PBE0-D3(BJ)//ωB97X-D3(BJ) gives gaseous SnCl2I2 (name: dichlorodiiodotin) (remark: not checked against measurements; probably a little low, as the bonds to iodine come out too short) a VEA of 1.69 eV and a vertical electron detachment energy of the anion of 3.39 eV.
RPBE//rev-vdW-DF2 gives the palladium silicide (10-10) surface (P-62m, no. 189) (outer planes as cut: Pd/Si/Pd/Pd2Si at depths of 0.0/0.3/0.7/2.2 Å) (remark: not checked against measurements) a surface energy γ of 1.18 J/m^2.
When Ti (hcp, P63/mmc) is measured, the work function is 4.33 eV. RPBE on rescaled PBEsol geometries predicts that the titanium (01-14) surface (P6_3/mmc, no. 194) (unreconstructed, vicinal to (0001)) (remark: not checked against measurements) has an electron work function of 3.50 eV.
ωB97M-V//ωB97X-D3(BJ) predicts that the gas-phase dissociation MoO(NMe2)2⁺ → Mo(NMe2)2 + O⁺ (remark: not checked against measurements) has a reaction energy for dissociation at 0 K of 14.16 eV.
r2SCAN meta-GGA gives N at the coincidence interface of Mo(110) with N-terminated TiN(111) (one solute atom per 0.98 nm², matched at 14:13 surface cells, rotated by 0.8°, TiN strained by 0.2% and -2.7%) (remark: not checked against measurements; an idealized interface, with no sites tried inside the TiN; the fracture surfaces are metastable) an energy to move a solute from an interstitial site in bulk Mo to the Mo fracture surface (negative if bound) of -2.87 eV.
transition-state theory on ωB97M-V//PBE0-D3(BJ) gives the gas-phase reaction ZrH4 + H2S → ZrH3(SH) + H2 (remark: not checked against measurements; the reactants first form a complex; the barrier from the reactants' complex may be much higher) a log10(k_obs/s⁻¹) under pseudo-first-order conditions, 100 Pa co-reactant, 200 °C of 6.8, a log10(k_obs/s⁻¹) under pseudo-first-order conditions, 100 Pa co-reactant, 300 °C of 6.4 and a log10(k_obs/s⁻¹) under pseudo-first-order conditions, 100 Pa co-reactant, 400 °C of 6.1.
DFT-LDA predicts that polar orthorhombic (Pca21) Hf0.5Zr0.5O2 with Mg on 3.12% of the cation sites and compensating vacancies on 1.56% of the O sites ((111) film at +2% biaxial strain, one quasi-random Zr16Hf15MgO63 cell, single domain, axis 1 the long one and 3 along the polarization as counted from fluorite) (remark: not checked against measurements) has an e33 of -1.12 C m⁻², an e31 of -1.13 C m⁻², an e32 of -1.48 C m⁻², an e15 of -0.14 C m⁻² and an e24 of 0.94 C m⁻².
RPBE on rescaled PBEsol geometries gives the open step (edge ∥ [11-2]) on the (111) surface (N termination) of titanium nitride (Fm-3m, no. 225) (unreconstructed, one layer high, from the vicinal (375) surface with terraces 7.4 Å wide, lowest-energy edge termination in PBEsol at midway chemical potentials, whose least coordinated atom is N with 3 neighbours, with 1 fewer N atom per period than the crystal and its terraces would have) (remark: the same calculation in r2SCAN+rVV10 missed its lab check; the unreconstructed terrace may be unstable against steps) a step formation energy per period at chemical potentials midway between the elemental limits of -1458 meV, a step energy per unit length at chemical potentials midway between the pure-element limits of -278.0 meV/Å, a ledge energy per edge period in equilibrium with a pure titanium reservoir of -2992 meV and a ledge energy per edge period in equilibrium with a pure nitrogen reservoir of 77 meV.